Computed values

CuNiCo4 (P3m1, trigonal) was studied in HSE06 hybrid DFT (remark: doubtful: the run may have ended in a false, metastable or unconverged electronic or spin state), where its net spin magnetic moment per cell equals 50.15 Bohr magnetons and its maximum local spin moment equals 2.101 Bohr magnetons.

V_K⁰ in InKTe2 (I4/mcm, tetragonal) (32-atom supercell) was studied in HSE06 hybrid DFT (remark: doubtful), where its net spin magnetic moment per cell equals 1 Bohr magnetons.

Within GGA-PBEsol, a vanadium atom occupying a cadmium lattice site in wurtz-stannite CdCu2SiS4 (site fraction 1/4) is found to have a net spin magnetic moment per cell of 3 Bohr magnetons and a maximum local spin moment of 2.299 Bohr magnetons.

Within GGA-PBEsol, Pb substituting for Al in Sr3Al2As4 (C2/c) (1 in 8) (remark: doubtful) is found to have a net spin magnetic moment per cell of 0.423 Bohr magnetons and a maximum local spin moment of 0.042 Bohr magnetons.